Task: estimate the r²SCAN result for the 193Ir Mössbauer parameters of BiIrTi (F-43m, no. 216).
Answer: iridium isomer shift referenced to metallic iridium 0.40 mm/s and quadrupolar splitting for Ir 0.00 mm/s

Q: What does r²SCAN give for the 193Ir Mössbauer spectrum of Hf4IrPt3 (Pmm2)?
A: The iridium isomer shift referenced to metallic iridium is 1.82 mm/s.

Q: What does r²SCAN give for the 193Ir Mössbauer parameters of Ga$_2$Ir$_2$MgSr (P-3m1, no. 164)?
A: The iridium isomer shift referenced to metallic iridium is 0.24 mm/s.

Q: What does r²SCAN give for the 193Ir Mössbauer parameters of Ir$_4$Ru$_4$Co (I4/mmm, no. 139)?
A: The iridium isomer shift referenced to metallic iridium is 0.76 mm/s.

Task: estimate the r²SCAN result for the 193Ir Mössbauer parameters of Pd$_2$IrRuLa$_8$ (P2/m, no. 10).
Answer: iridium isomer shift referenced to metallic iridium 3.47 mm/s

Task: estimate the r²SCAN result for the 193Ir Mössbauer parameters of Ir$_2$EuBa$_3$O$_9$ (C2/c, no. 15).
Answer: iridium isomer shift referenced to metallic iridium -0.28 mm/s

Task: estimate the r²SCAN result for the 193Ir Mössbauer spectrum of ZrTiIr2 (P4/mmm).
Answer: iridium isomer shift referenced to metallic iridium 1.19 mm/s

Q: What does r²SCAN give for the 193Ir Mössbauer parameters of IrAl$_2$In$_2$Ba$_5$O$_{13}$Cl (P6$_3$/mmc, no. 194)?
A: The iridium isomer shift referenced to metallic iridium is 0.12 mm/s.

Q: What does r²SCAN give for the 193Ir Mössbauer parameters of IrPd$_2$S$_2$ (Ibam, no. 72)?
A: The iridium isomer shift referenced to metallic iridium is -0.98 mm/s.

Task: estimate the r²SCAN result for the 193Ir Mössbauer parameters of Sn$_3$Ir$_2$Sc$_3$ (P-62m, no. 189).
Answer: iridium isomer shift referenced to metallic iridium 0.78 mm/s

Q: What does r²SCAN give for the 193Ir Mössbauer parameters of GaPtIrMn (I-4m2, no. 119)?
A: The iridium isomer shift referenced to metallic iridium is -0.57 mm/s.

Task: estimate the r²SCAN result for the 193Ir Mössbauer parameters of Al$_3$IrMg$_2$ (R-3m, no. 166).
Answer: iridium isomer shift referenced to metallic iridium -0.12 mm/s

Q: What does r²SCAN give for the 193Ir Mössbauer parameters of PtIrRh$_4$Ni$_2$ (P4/mmm, no. 123)?
A: The iridium isomer shift referenced to metallic iridium is 0.71 mm/s.

Task: estimate the r²SCAN result for the 193Ir Mössbauer parameters of Ir$_2$TiZrSr (I-4m2, no. 119).
Answer: iridium isomer shift referenced to metallic iridium 2.76 mm/s

Q: What does r²SCAN give for the 193Ir Mössbauer parameters of Ir$_2$VMg (P4/mmm, no. 123)?
A: The iridium isomer shift referenced to metallic iridium is 0.89 mm/s.

Q: What does r²SCAN give for the 193Ir Mössbauer parameters of Ir$_2$Y$_6$O (P2$_1$/c, no. 14)?
A: The iridium isomer shift referenced to metallic iridium is 2.54 mm/s.

Task: estimate the r²SCAN result for the 193Ir Mössbauer spectrum of SrRhIrGa2 (I-4m2).
Answer: iridium isomer shift referenced to metallic iridium -0.14 mm/s

Q: What does r²SCAN give for the 193Ir Mössbauer parameters of CuIr$_2$Y$_2$ (C2/c, no. 15)?
A: The iridium isomer shift referenced to metallic iridium is 1.74 mm/s.

Task: estimate the r²SCAN result for the 193Ir Mössbauer parameters of Zn$_4$IrRhGe$_2$ (P-6m2, no. 187).
Answer: iridium isomer shift referenced to metallic iridium 0.15 mm/s

Task: estimate the r²SCAN result for the 193Ir Mössbauer parameters of SnInZn$_2$Ir$_4$ (P4/mmm, no. 123).
Answer: iridium isomer shift referenced to metallic iridium -1.55 mm/s

Task: estimate the r²SCAN result for the 193Ir Mössbauer parameters of IrSnSr$_2$O$_6$ (P2$_1$/c, no. 14).
Answer: iridium isomer shift referenced to metallic iridium -1.38 mm/s

Task: estimate the r²SCAN result for the 193Ir Mössbauer parameters of Pt$_2$IrFe$_2$ (Immm, no. 71).
Answer: iridium isomer shift referenced to metallic iridium 0.31 mm/s

Q: What does r²SCAN give for the 193Ir Mössbauer parameters of IrTbSi (Pnma, no. 62)?
A: The iridium isomer shift referenced to metallic iridium is 0.40 mm/s.

Q: What does r²SCAN give for the 193Ir Mössbauer parameters of Zn$_9$Ir$_2$Sr (I4$_1$/amd, no. 141)?
A: The iridium isomer shift referenced to metallic iridium is 0.09 mm/s.

Q: What does r²SCAN give for the 193Ir Mössbauer spectrum of Fe4CoIr (C2/m)?
A: The iridium isomer shift referenced to metallic iridium is 0.61 mm/s.

Q: What does r²SCAN give for the 193Ir Mössbauer spectrum of Rb2Np3IrO12 (P1)?
A: The iridium isomer shift referenced to metallic iridium is -0.71 mm/s.

Task: estimate the r²SCAN result for the 193Ir Mössbauer spectrum of Ti3TaIr2 (P4/mmm).
Answer: iridium isomer shift referenced to metallic iridium 1.33 mm/s

Q: What does r2SCAN+rVV10 give for the 193Ir Mössbauer parameters of IrY$_7$Br$_{12}$ (R-3, no. 148)?
A: The iridium isomer shift referenced to metallic iridium is 3.53 mm/s.

Q: What does r²SCAN give for the 193Ir Mössbauer parameters of Ir$_3$TbB$_2$ (P6/mmm, no. 191)?
A: The iridium isomer shift referenced to metallic iridium is 0.03 mm/s.

Task: estimate the r²SCAN result for the 193Ir Mössbauer parameters of IrHf$_6$Sb$_2$ (P-62m, no. 189).
Answer: iridium isomer shift referenced to metallic iridium 2.52 mm/s

Task: estimate the r²SCAN result for the 193Ir Mössbauer parameters of Sn$_4$Pd$_3$IrSc$_2$ (P-4m2, no. 115).
Answer: iridium isomer shift referenced to metallic iridium -0.61 mm/s

Task: estimate the r²SCAN result for the 193Ir Mössbauer parameters of IrWNb$_{14}$ (Cmmm, no. 65).
Answer: iridium isomer shift referenced to metallic iridium 1.45 mm/s